Calculated properties

| Compound | Symmetry | Functional | Lowest optical phonon frequency at Γ (imaginary shown as negative) [1/cm] |
|---|---|---|---|
| ordered MoS<sub>1.4</sub>Se<sub>0.2</sub>Te<sub>0.4</sub> | Cm, No. 8 | SevenNet-l3i5+D3(BJ) (machine-learned potential) | 41.44 |
| CNb<sub>2</sub>Ti | P6<sub>3</sub>/mmc, No. 194 | SevenNet-0 (machine-learned potential) | 33.14 |
| PdNiAuIn2 | P3m1 | DFT (PBEsol) | 79.65 |
| ordered Hg<sub>0.4</sub>Zn<sub>0.6</sub>S<sub>0.8</sub>Se<sub>0.2</sub> | Cm, No. 8 | PET-MAD-S 1.6+D3(BJ) (machine-learned potential) | 23.83 |
| CuHg2BS4 | I-4 | PET-OMAD-S (machine-learned potential) | 38.62 |
| Be2HgZn3S6 | C2 | DFT (PBEsol) | 54.72 |
| HfNiPtZn | I-4m2, No. 119 | DFT (PBEsol) | 129.4 |
| IrPTe | Pmn21 | SOGGA | 101.0 |
| Fe5O8 | C2/m | MACE-MPA-0 (machine-learned potential) | 131.4 |
| CoCu<sub>6</sub>Ni | P3m1, No. 156 | EAM (force field) | 39.04 |
| Hf3TaRh2 | P4/mmm | PET-MAD-S 1.6 (machine-learned potential) | 61.16 |
| AsP<sub>5</sub>Y<sub>6</sub> | C2/m, No. 12 | DFT (PBEsol) | 124.7 |
| ThSe2Cl2 | C2/m | rVV10 | 36.90 |
| CrGe<sub>2</sub> | Pnma, No. 62 | PET-OMat-S (machine-learned potential) | 104.7 |
| Ni<sub>6</sub>RhW | I4/mmm, No. 139 | DFT (PBEsol) | 125.3 |
| ordered MoS<sub>0.5</sub>Se<sub>0.5</sub>Te | Cm, No. 8 | rVV10 | 85.71 |
| C<sub>3</sub>Ta<sub>2</sub>W | I4/mmm, No. 139 | MACE-MPA-0 (machine-learned potential) | 50.89 |
| AgCu<sub>5</sub> | Cmmm, No. 65 | EAM (force field) | 117.2 |
| CoFe<sub>2</sub>NiPt<sub>2</sub> | P4mm, No. 99 | DFT (PBEsol) | 68.29 |
| Ni<sub>4</sub>P<sub>2</sub>Sr | P4<sub>2</sub>/mnm, No. 136 | DFT (PBEsol) | 114.2 |
| OSc<sub>3</sub> | R-3c, No. 167 | DFT (PBEsol) | 129.1 |
| FeSi<sub>2</sub>Zr<sub>2</sub> | C2/m, No. 12 | SevenNet-0 (machine-learned potential) | 101.6 |
| GaNi<sub>2</sub>V | P4/mmm, No. 123 | DFT (PBEsol) | 152.7 |
| NbO<sub>4</sub>V | Pmma, No. 51 | DFT (PBEsol) | 29.01 |